Calculations on the square-microfaceted, densely packed step (type A) on the (111) surface, terminated by Ti atoms, of NTi (space group Fm-3m, cubic) (vicinal (113), terrace width = 4.3 Å, step height = 1 layer, unreconstructed, minimum-energy edge termination (PBEsol, midpoint μ), CN_min = 3 (N), N excess vs bulk + terraces = 1.3 atoms/period) with RPBE on rescaled PBEsol geometries (remark: such dipoles came out smaller than the few measured ones) yield a step-edge dipole p_step per unit cell along the step (positive if the work function drops) of 0.066 D. With r2SCAN+rVV10 on rescaled PBEsol geometries, we obtain for the surface step with line direction [-12-10] on the (10-10) plane of Co (space group P6_3/mmc, hexagonal) (vicinal surface: (40-41), unreconstructed, step height: one layer, terrace width: 15.8 Å, terrace termination: short d12, edge termination: 2nd lowest PBEsol energy, min. CN: 6 (Co)) (remark: such dipoles came out smaller than the few measured ones) a step-edge dipole p_step per unit cell along the step (positive if the work function drops) of 0.237 D.